First-principles data

When ordered ZrSe₀.₅S₂.₅ (space group Pm, monoclinic) is calculated with DD-r²SCANH with spin-orbit coupling, the bandgap difference (lowest direct − fundamental, DD-r2SCANH) is 0.12 eV. When HgMg₂Te₃ (space group Cc, monoclinic) is calculated with DD-r²SCANH with spin-orbit coupling, the bandgap difference (lowest direct − fundamental, DD-r2SCANH) is 0.00 eV. When MgZnPtO4 (space group P4122) is calculated with DD-r²SCANH with spin-orbit coupling, the bandgap difference (lowest direct − fundamental, DD-r2SCANH) is 0.02 eV. When zinc-blende aluminum arsenide is calculated with DD-r²SCANH with spin-orbit coupling, the bandgap difference (lowest direct − fundamental, DD-r2SCANH) is 0.86 eV. We ran DD-r²SCANH with spin-orbit coupling on Zn4TeSe3 (space group Pmn21) and found that its bandgap difference (lowest direct − fundamental, DD-r2SCANH) is 0.00 eV. When niobium iron antimonide half-Heusler is calculated with DD-r²SCANH with spin-orbit coupling, the bandgap difference (lowest direct − fundamental, DD-r2SCANH) is 0.69 eV. We ran DD-r²SCANH with spin-orbit coupling on In₃S₆Y (space group P2₁/m, monoclinic) and found that its bandgap difference (lowest direct − fundamental, DD-r2SCANH) is 0.19 eV. We ran DD-r²SCANH with spin-orbit coupling on orthorhombic Ba2SiO4 (space group Pnma) and found that its bandgap difference (lowest direct − fundamental, DD-r2SCANH) is 0.02 eV.